Simulation summary

Q: What does r2SCAN+SOC give for TiTa3Nb4Si4 (C2/m, no. 12)?
A: The formation energy is -0.5 eV/atom.

Q: What does rev-vdW-DF2 give for Sn3Pt3LaBa2 (R32, no. 155)?
A: The formation energy is -0.8 eV/atom.